| crystal | space group | functional | enthalpy of mixing ΔH_mix from the I-4 end members MgBeSn2As4 and MgBePb2As4 [meV per atom] |
|---|---|---|---|
| MgBeSnPbAs4 | I-4 | PBE0 | 5.741 |